Computed values

When Ca5Ti5Ge2F38 (space group P-1) is calculated with r2SCAN+U, the ρ is 2.80 g cm⁻³ and the decomposition energy (negative if stable) is -3 meV per atom.
When cubic Sm2Mo2O7 (space group Fd-3m, cubic) is calculated with r2SCAN, the ρ is 7.13 g cm⁻³, the decomposition energy (negative if stable) is 36 meV per atom and the density of states at the Fermi energy is 0.22 per eV per atom.
We ran r2SCAN on monoclinic WReNi2Ir2 (space group P21/m, monoclinic) and found that its ρ is 18.20 g cm⁻³, its cohesive energy is 6.69 eV atom⁻¹ and its density of states at the Fermi energy is 0.61 per eV per atom.
We ran PBE on GdZrTl (space group P63/mmc) and found that its ρ is 9.57 g cm⁻³, its decomposition energy (negative if stable) is 155 meV per atom, its cohesive energy is 4.07 eV atom⁻¹ and its density of states at the Fermi energy is 0.70 per eV per atom.
We ran r2SCAN on orthorhombic Ca3AlN3 (space group Cmcm, orthorhombic) (ISPIN = 1) and found that its ρ is 2.86 g cm⁻³ and its cohesive energy is 4.57 eV atom⁻¹. Experiment gives Ca3AlN3 (monoclinic, P21/c) a density of 2.993 g/cm³ (single crystal, calculated from X-ray cell).
When tetragonal Li5Fe4O9 (space group I-4m2, tetragonal) is calculated with r2SCAN+U, the ρ is 3.34 g cm⁻³.
We ran r2SCAN+rVV10 on rhombohedral Nb2CBi2 (space group R-3m, rhombohedral) and found that its ρ is 9.83 g cm⁻³, its decomposition energy (negative if stable) is 21 meV per atom, its cohesive energy is 5.61 eV atom⁻¹ and its density of states at the Fermi energy is 0.47 per eV per atom.
When β-Li3PO4 (space group Pmn21) is calculated with PBE, the ρ is 2.41 g cm⁻³, the decomposition energy (negative if stable) is -137 meV per atom and the cohesive energy is 5.00 eV atom⁻¹. In experiments on Li3PO4 (Pmn21), the density is 2.479 g/cm³ (lithiophosphate, X-ray density from cell).
We ran r2SCAN on triclinic Ce3Y4O12 (space group P1, triclinic) and found that its ρ is 5.86 g cm⁻³, its decomposition energy (negative if stable) is 22 meV per atom and its cohesive energy is 7.07 eV atom⁻¹.
When monoclinic (PF3)(NH3) (space group Cm, monoclinic) is calculated with r2SCAN+D4, the ρ is 1.73 g cm⁻³.
We ran r2SCAN on triclinic Cs3YF6 (space group P-1, triclinic) and found that its ρ is 4.20 g cm⁻³, its decomposition energy (negative if stable) is 9 meV per atom and its cohesive energy is 4.71 eV atom⁻¹.
We ran r2SCAN+rVV10 on monoclinic Ra(PF6)2 (space group C2, monoclinic) and found that its ρ is 4.22 g cm⁻³ and its cohesive energy is 4.47 eV atom⁻¹.